Calculations on rhombohedral GeB2O4 in R-3 with r2SCAN meta-GGA yield a density of 3.50 g/cm^3, a ΔE vs. competing phases of 93 meV/atom and an E_coh per atom of 6.06 eV/atom.
Calculations on Pt2SnTe3 in C2/m with r2SCAN meta-GGA yield a density of 9.68 g/cm^3, a ΔE vs. competing phases of 96 meV/atom, an E_coh per atom of 3.97 eV/atom and a DOS at the Fermi level of 0.43 per eV per atom.
With r2SCAN meta-GGA, we obtain for tetragonal Ni-Au-Ga compound Ni5Au4Ga6 in I4/mmm a net magnetic moment μ of 0.00 Bohr magnetons per atom.
Calculations on MnSO4 in Cmcm (ion: H, by: interstitial, directions: 1) with a search for hops corrected in HSE06 (with a learned potential, which alone relaxed some or all structures) yield a HSE06 migration barrier of interstitial H along the lowest-energy path of 0.21 eV.
Calculations on hexagonal potassium niobium oxide KNbO2 in P63/mmc with HSE06 with spin-orbit coupling yield a calculated E_g of 1.83 eV.
With r2SCAN meta-GGA, we obtain for triclinic Al6InAg24GdF48 in P-1 a rigidity modulus of 11 GPa and a Young's modulus of 32 GPa.
Calculations on monoclinic Sc3SbSe2 in C2/c with r2SCAN meta-GGA yield a net magnetic moment μ of 0.00 Bohr magnetons per atom.
With r2SCAN+rVV10, we obtain for monoclinic Zn3GdN16H32SeCl7 in Pm a heat of formation of -0.51 eV/atom.